Simulation summary

Task: estimate the AM05 result for the (001) facet of rhodium zinc boride (Rh6Zn5B) [Immm, no. 71] (t_film = 6.1 Å).
Answer: computed bandgap energy 0.00 eV

Q: What does r²SCAN give for a neutral Mg vacancy defect (VMg) in Cu3Au-type MgPt3 (32-atom host supercell)?
A: The density of states within about 0.4 eV of the Fermi energy is 0.763 states/eV per atom.

Q: What does PET-MAD-S 1.6+D3(BJ) (machine-learned potential) give for a two-dimensional crystal of CuC3NH4I [P-1, no. 2] (number of layers: 1)?
A: The enthalpy of formation is -0.13 eV atom⁻¹.

Experiment gives undoped ZnTiO3 (R-3) a band gap of 3.06 eV.
Task: estimate the GGA-PBEsol result for a substitutional As impurity at the Ti site (AsTi) in ecandrewsite (ZnTiO3) (1/8 substitution).
Answer: computed largest eigenvalue gap in the neighborhood of the Fermi level 2.158 eV and computed HOMO-LUMO energy gap ΔEHL 0.036 eV

Task: estimate the r²SCAN result for a neutral Ni-on-As antisite (NiAs) in NiBiAsO5 [P-1, no. 2] (32-atom host supercell).
Answer: net magnetic moment of the simulation cell (spin only) 9 μ_B and largest local magnetic moment (spin contribution) 1.668 μ_B

Task: estimate the TASK result for yttrium scandium aluminum nitride (Y2Sc3AlN6) [Pm, no. 6].
Answer: computed largest eigenvalue gap in the neighborhood of the Fermi level 0.974 eV and computed HOMO-LUMO energy gap ΔEHL 0.974 eV

Q: What does HSE give for AgHg2BSe4 [I-4, no. 82]?
A: The computed bandgap energy is 0.63 eV.

Task: estimate the r2SCAN+D3(BJ) result for a two-dimensional crystal of SbGaTe3 [P2_1/m, no. 11] (2-layer-thick film).
Answer: CBM depth below vacuum 4.53 eV